Computed values

According to r²SCAN+rVV10, rhombohedral TlF3 (thallium(III) fluoride) (R-3c, No. 167) has a bulk modulus of 36 GPa.
At the r²SCAN level, orthorhombic CeCoZn (Pnma, No. 62) shows a formation energy of -0.18 eV/atom.
At the r²SCAN+U level, orthorhombic Ca2Fe2O5 (dicalcium ferrite) (Pmm2, No. 25) shows a density of 4.14 g/cm³ and an energy above competing phases of 87 meV/atom. Measurements on Ca2Fe2O5 (Pnma) find a density of 4.026 g/cm³ (X-ray density, X-ray diffraction).
At the PBEsol+U+V (U and V by linear response) level, tetragonal NaMnAs (P4/nmm, No. 129) (element: Mn) shows a largest moment of an atom by PBEsol+U+V of 4.27 μB.